Simulation summary

According to AK13, MgCdSn2O6 (space group Pm) has an electron effective mass m* of 0.39 m_e.
According to r2SCAN+D3(BJ), SnTe2 (space group R-3m) has a volume of 31.8 A^3/atom.